First-principles data

m-ZrO2, V_O-Si_Zr, charge -1, spin 1/2, on the O site with 3 Zr at a mean 2.09 Å, about C1 symmetry, nucleus: Zr with 6 O at 2.03 to 2.31 Å and 1 Si at 2.77 Å, 2.77 Å from the atom with the most spin by DD-PBE0 on HSE06 geometries (remark: the isotropic part is numerically unsure by about 3 MHz; the isotropic part lacks core polarization) => isotropic ⁹¹Zr hyperfine coupling a -8.64 MHz